crystal & symmetry & system & functional & remark & result \\
\hline
Bi2AsS2 & C2/m & Sb substituting for Bi (3-fold site), 12.5% Sb & HSE06 & - & lattice parameter along the a axis 10.94 Å; cell length b 4.045 Å; c 12.87 Å; doped-site bond distance d$_{avg}$, averaged over the 3 nearest neighbours 2.621 Å; ΔV$_{atom}$/V$_{atom}$ -0.505 % \\
Au$_3$Sn$_4$ (100) surface & C2/m & 11.3 Å thin film & HSEsol & doubtful: it includes the strain energy of another functional's geometry & surface energy σ 0.82 J m⁻² \\
half-Heusler HfPtPb & - & - & PET-MAD-S 1.6 (machine-learned potential) & - & longitudinal sound speed in the polycrystalline material 3.582 km/s; v$_t$ (polycrystal) 1.737 km/s; elastic Debye temperature θ$_D$ 206.8 K \\
Mg$_2$Mo$_3$O$_8$ & P6$_3$mc & Bi atom occupying a Mo lattice site, site fraction 1/6 & PBEsol & - & average DOS within approximately ±0.4 eV of the Fermi level 0.220 states/eV per atom \\
Ti$_3$Ir$_4$In & P4/mmm & Ge atom occupying an In lattice site, site fraction 1/4 & HSE12s & - & average DOS within approximately ±0.4 eV of the Fermi level 0.348 states/eV per atom \\
MgZn2Te3 & Cc & I substituting for Te (site 3 of 3), 1 in 18 & PBEsol & - & theoretical largest energy gap near the Fermi level 1.483 eV; theoretical gap between the highest occupied and lowest unoccupied levels 0.000 eV \\
MoZnInF$_6$ (11-20) surface & P312 & 11.0 Å thin film & HSE12s & - & VBM depth below vacuum 6.33 eV \\
Hf$_3$TaC$_2$N$_2$ & Cmmm & neutral missing Ta atom, 32 atoms per supercell & PBEsol & - & average DOS within approximately ±0.4 eV of the Fermi level 0.204 states/eV per atom \\
cubic Laves phase TiCr$_2$ & - & - & mBEEF & - & average DOS within approximately ±0.4 eV of the Fermi level 0.634 states/eV per atom \\
Hf$_2$C (11-20) surface & R-3m & 8.1 Å thin film & r2SCAN & - & mean nearest-neighbour distance 2.191 Å; film thickness (nucleus to nucleus) 6.514 Å; minimum nearest-neighbour distance 2.132 Å \\
MgPd$_2$Cu & P4/mmm & neutral interstitial C, 32 atoms per supercell & HISS & - & average DOS within approximately ±0.4 eV of the Fermi level 0.206 states/eV per atom \\
SrRuIrO$_6$ & P312 & - & HSE06 & doubtful & net magnetic moment μ 0.11 μB/atom \\
MgPb$_2$S$_3$ (010) surface & Immm & 11.5 Å thin film & MACE-MPA-0 (machine-learned potential) & - & surface energy σ 0.09 J m⁻² \\
Ti$_5$Ru$_6$Al & Immm & neutral Ti on the Ru site (next to 2 Al and 6 Ti), 24 atoms per supercell & PBEsol & - & average DOS within approximately ±0.4 eV of the Fermi level 0.543 states/eV per atom \\
Ge$_4$Se$_3$Te & P2$_1$/m & - & r2SCAN & - & hole eff. mass (directional harmonic avg.) 0.459 m_0 \\
SrCaAg$_2$ (110) surface & P4/mmm & 8.0 Å thin film & HSE06 & doubtful: it includes the strain energy of another functional's geometry & surface energy σ 0.54 J m⁻² \\
Li$_2$O & P4$_2$/mnm & P atom occupying an O lattice site, site fraction 1/8 & HSE06 & - & lattice parameter along the a axis 4.473 Å; c 3.125 Å; doped-site bond distance d$_{avg}$, averaged over the 6 nearest neighbours 2.292 Å; ΔV$_{atom}$/V$_{atom}$ 12.30 % \\
CsRbHgTe & F-43m & neutral Rb on the Cs site, 32-atom cell, chemical potentials of the pure elements & PBEsol & - & formation energy 0.05 eV \\
B$_5$P$_2$AsSb$_2$ & R3m & Sn atom occupying a Sb lattice site (site 2 of 2), site fraction 1/6 & r2SCAN & - & ΔE$_{sub}$ 0.64 eV \\
RuPt$_5$Pd$_4$ (110) surface & P4/mmm & 5.8 Å thin film & HSE12s & - & theoretical bandgap energy 0.00 eV \\
Sr$_2$CoPtO$_6$ & - & (100) slab, thickness of about 8 Å, with substitution of the outermost O by Se & PBEsol & - & average DOS within approximately ±0.2 eV of the Fermi level 0.615 states/eV per atom; electron spin polarization in an energy window around E$_F$ -16.58 %; maximum atom-resolved spin moment 2.293 Bohr magnetons \\
AuBi & - & (001) slab, thickness of about 12 Å, with substitution of the outermost Au by Ag & HSE06 & - & average DOS within approximately ±0.2 eV of the Fermi level 0.350 states/eV per atom \\
Y4SbAsSe2 & P2/m & Ge substituting for Sb, 1 in 4 & PBEsol & - & ΔE$_{sub}$ -0.02 eV \\
TiVMo$_2$N$_4$ (11-20) surface & P3m1 & 7.0 Å thin film & r2SCAN+SOC & - & E$_{vac}$ − E$_F$ 3.78 eV \\